Computed values

Fe2OCl4 [P21/m] by r2SCAN+U+rVV10 → energy of formation -1.14 eV per atom
Mn4Si3 [P-31m, No. 162] by r2SCAN → energy of formation -0.27 eV per atom
BaIn2O4 [P2_1/c, No. 14] by r2SCANh → energy of formation -2.15 eV per atom
Fe2Ni [I4/mmm, No. 139] by PBEsol → energy of formation 0.02 eV per atom